DFT results

At the r2SCAN+rVV10 level, CsSrPuCl6 in P-31c shows a minimum Pu–Cl interatomic distance of 2.73 Å, a minimum Sr–Cl interatomic distance of 2.88 Å and a minimum Cs–Cl interatomic distance of 3.43 Å.